Calculated properties

[r²SCAN+rVV10] (101) thallium chromate surface (Pnma), spin-unpolarized: surface energy = 0.3 J/m²
[r²SCAN+rVV10] (210) Zn₃HgSe₄ surface (P4̄3m): surface energy = 0.5 J/m²
[r²SCAN+rVV10] (100) Hg₄SeS₃ surface (Pmn2₁): surface energy = 0.3 J/m²
[DFT (r2SCAN)] (111) SnTi₁₂Sb₃ surface (Pmmm): surface energy = 1.7 J/m²
[DFT (r2SCAN)] Cd3BeS4 (I-42m), (102) surface: surface energy = 0.5 J/m²
[r²SCAN+rVV10] (112) Al₂Cd₅Te₈ surface (I4̄m2): surface energy = 0.4 J/m²
[r²SCAN+rVV10] (201̄) Hg₅Se surface (C2/m): surface energy = 0.5 J/m²
[DFT (r2SCAN)] (0001) ZnMgY surface (P6̄2m): surface energy = 1.1 J/m²
[DFT (r2SCAN)] AuBe8Ge7As16 (I-4), (105) surface: surface energy = 0.9 J/m²
[DFT (r2SCAN)] (011) CsAsSe₂ surface (P2₁/c): surface energy = 0.2 J/m²
[DFT (r2SCAN)] (001) Bi₂GaIn surface (I4̄2d): surface energy = 0.5 J/m²
[r²SCAN+rVV10] (001) MgAsSe₃ surface (C2/m): surface energy = 0.1 J/m²
[DFT (r2SCAN)] (110) potassium dititanate surface (C2/m): surface energy = 0.6 J/m²
[DFT (r2SCAN)] (105) PdMg₂Sc₂ surface (I4/mmm) (remark: perhaps lowered by a distortion): surface energy = 1.1 J/m²
[r²SCAN+U+rVV10] (112) β-chromium phosphate surface (Cmcm): surface energy = 1.3 J/m²
[r²SCAN+rVV10] (211) HgMg₃Se₄ surface (P4̄3m) (remark: perhaps lowered by a distortion): surface energy = 0.7 J/m²